DFT results

| crystal | space group | functional | remark | result |
|---|---|---|---|---|
| NiAlCrO4 | P4122 | r2SCAN+U and HSE06 | signs depend on the cell's orientation | piezoelectric coefficient e14 0.02 C/m² |
| Ga$_{3}$InN$_{4}$ | Cm | DFT (r2SCAN) | signs depend on the cell's orientation | piezoelectric coefficient e11 0.28 C/m²; piezoelectric coefficient e12 -0.27 C/m²; piezoelectric coefficient e13 -0.16 C/m²; piezoelectric coefficient e15 0.63 C/m²; piezoelectric coefficient e24 -0.46 C/m²; piezoelectric coefficient e26 -0.15 C/m² |
| PrKGeSe$_{4}$ | P2$_{1}$ | r2SCAN+rVV10 and r2SCAN | signs depend on the cell's orientation | piezoelectric coefficient e34 0.03 C/m²; piezoelectric coefficient e36 -0.03 C/m² |
| SnZnSr$_{2}$O$_{5}$ | Cmc2$_{1}$ | DFT (r2SCAN) | signs depend on the cell's orientation | piezoelectric coefficient e15 0.03 C/m²; piezoelectric coefficient e24 -0.08 C/m²; piezoelectric coefficient e31 0.60 C/m²; piezoelectric coefficient e32 0.86 C/m²; piezoelectric coefficient e33 1.68 C/m² |
| Nb$_{3}$O$_{5}$ | Cc | PBEsol+U | signs depend on the cell's orientation | piezoelectric coefficient e31 0.33 C/m²; piezoelectric coefficient e32 0.23 C/m²; piezoelectric coefficient e33 0.23 C/m²; piezoelectric coefficient e35 0.22 C/m² |
| Ga$_{2}$Se$_{2}$S | Cc | DFT (r2SCAN) | signs depend on the cell's orientation | piezoelectric coefficient e31 -0.08 C/m²; piezoelectric coefficient e32 -0.03 C/m²; piezoelectric coefficient e33 0.12 C/m²; piezoelectric coefficient e35 -0.10 C/m² |
| Al$_{2}$Zn$_{2}$S$_{5}$ | P2$_{1}$ | DFT (r2SCAN) | signs depend on the cell's orientation | piezoelectric coefficient e14 0.00 C/m²; piezoelectric coefficient e16 0.12 C/m²; piezoelectric coefficient e21 0.11 C/m²; piezoelectric coefficient e22 -0.25 C/m²; piezoelectric coefficient e23 0.12 C/m²; piezoelectric coefficient e25 0.00 C/m² |
| Zr9VO20 | P1 | r2SCAN+U and HSE06 | signs depend on the cell's orientation | piezoelectric coefficient e11 0.07 C/m²; piezoelectric coefficient e12 -0.36 C/m²; piezoelectric coefficient e13 -0.02 C/m²; piezoelectric coefficient e14 0.00 C/m²; piezoelectric coefficient e15 0.26 C/m²; piezoelectric coefficient e16 -0.14 C/m² |